DFT results

Task: estimate the PBEsol+DMFT result for Mn5Co (space group P-62m).
Answer: largest lasting moment of a d shell in the paramagnet 0.389 μB, largest instantaneous moment of a d shell 2.063 μB and mass enhancement of the quasiparticles 1.505

Task: estimate the PBEsol+DMFT result for Au replacing Co (Au_Co) (next to 4 Co, 4 Pd and 4 Pt) in Co5Pt3Pd2 (space group P4/mmm) (20% Au).
Answer: largest lasting moment of a d shell in the paramagnet 1.859 μB and largest instantaneous moment of a d shell 1.963 μB

Q: What does PBEsol+DMFT give for Br replacing S (Br_S) in CrAg3S4 (space group I-42m) (1 in 16)?
A: The largest lasting moment of a d shell in the paramagnet is 1.937 μB and the largest instantaneous moment of a d shell is 2.562 μB.

Q: What does PBEsol+DMFT give for Au replacing Ru (Au_Ru) in RuCo2Ni (space group P4/mmm) (12.5% Au)?
A: The largest lasting moment of a d shell in the paramagnet is 0.904 μB and the largest instantaneous moment of a d shell is 1.671 μB.

Q: What does PBEsol+DMFT give for a neutral Al vacancy (next to 8 Al and 6 Mn) in Mn3Al4 (space group I4/mmm) (35-atom cell)?
A: The largest lasting moment of a d shell in the paramagnet is 1.081 μB and the largest instantaneous moment of a d shell is 2.226 μB.

Q: What does PBEsol+DMFT give for Pt replacing Si (Pt_Si) in Fe5B2Si (space group I4/mcm) (1 in 4)?
A: The largest lasting moment of a d shell in the paramagnet is 1.186 μB and the largest instantaneous moment of a d shell is 2.068 μB.

Q: What does PBEsol+DMFT give for a (110) film of Mn2FeGe (about 8 Å thick)?
A: The largest lasting moment of a d shell in the paramagnet is 2.968 μB and the largest instantaneous moment of a d shell is 3.261 μB.

Q: What does PBEsol+DMFT give for Mn substituting for Co in CoPdP (space group P4/nmm) (1 in 8)?
A: The largest lasting moment of a d shell in the paramagnet is 0.441 μB and the largest instantaneous moment of a d shell is 1.901 μB.